crystal  symmetry  case  functional  computed VBM–CBM gap [eV]  experimental value
HgPb2S2Se  P3m1, #156  -  HSEsol  0.66  -
NiPdGe2  Pmn2_1, #31  -  optB88-vdW  0.00  -
NbKS3  R3m, #160  ε = +1.5% along [0001], all other strain components zero  HSE06@PBE  1.51  -
Pb5STe4  I4/mmm, #139  under 2 GPa pressure  PW91  0.39  -
hexagonal La2O3  P-3m1, #164  +1% uniaxial deformation along [0001]  HSE06@PBE  5.82  unstrained La2O3 (P-3m1): band gap = 6.0 eV (indirect, approximate)
PbSi3  C2/m, #12  -  r2SCAN  0.00  -
WSnNa6O8  P2, #3  -  HSE06  4.16  -
SnPbZr2O6  Pmm2  -0.75% uniaxial strain along [010]  HSE06@PBE  2.53  -
Mg3Si2GeSb6  P31m, #157  -  PW91  0.00  -
V2S3Se  P3m1, #156  -  r2SCAN  0.00  -
Zr2SrBaO6  Fm-3m, #225  -  LDA  3.17  -
Al2In4P3Sb3  P3m1, #156  +1.5% uniaxial deformation along [0001]  PBE  0.00  -
LiPtInGa  F-43m  -  PBEsol  0.00  -
Ru4Ge3Si  R3, #146  ε_biax = +2% in the (0001) plane, all other strains zero  mBJ  0.15  -
PtZrGe  F-43m, #216  under 6 GPa pressure  PBEsol  1.31  -
ReMoS2Te2  -  2D form, uniaxial ε = -2.4% along the shortest lattice translation  PBE  0.00  -